At the DFT-PBEsol level, the (100) surface plane of TiZrN in Cmmm (13.9-Å-thick slab) shows a surface formation energy of 2.2 J/m2.
At the DFT (r2SCAN) level, Pb incorporated on the In sublattice (next to 4 Sb) in In3PSb2 in P3m1 (substitution level 1/12) shows a ΔE_sub of 1.1 eV.
According to DFT-PBEsol, the (111) surface of CrAu3 in Pm-3m (7.0 Å film) has a surface formation energy of 1.1 J/m2.
According to DFT-PBE, the (001) surface of MgSiO3 in C2/m (22.2 Å film) has an average nearest-neighbour interatomic distance of 1.708 Å, a film thickness measured between the outermost atomic centers of 21.06 Å and a minimum nearest-neighbour distance of 1.596 Å.
According to LDA (VWN), a sheet of HfTe2 in P-3m1 (3 layers) has an electronic density of states near the Fermi level (within about 0.2 eV) of 0.289 states/eV per atom.
At the LAK level, ordered Ge0.5Si2.5N4 in I-4 shows a calculated widest gap in the density of states around EF of 4.733 eV and a calculated HOMO-LUMO gap of 4.733 eV.
According to DFT (LDA), the (110) surface plane of NiPdSi2 in P2_1/m (8.6-Å-thick slab) (remark: doubtful: it includes the strain energy of another functional's geometry) has a surface formation energy of 1.9 J/m2.
At the DFT (LDA) level, the (11-20) surface plane of 3R-CuLaO2 (3.9-Å-thick slab) shows an ionisation energy of 4.5 eV.
According to SevenNet-0 (machine-learned potential), Nb2BiTaLi4O12 in C2 has an ω_max(Γ) of the simulation cell of 716.4 cm^-1.
According to HSE06@PBE, an isolated sheet of ordered Cd0.5Zn0.5Cl2 in C2/m (thickness of 2 layers) has an electron affinity of 3.6 eV.
At the DFT (LDA) level, the (100) surface plane of PtZrGe2 in Pmn2_1 (8.1-Å-thick slab) shows an E_vac − EF of 4.2 eV.
At the DFT-PBEsol level, the (010) surface plane of alpha-HAlO2 (5.7-Å-thick slab) shows an electron affinity of 2.8 eV.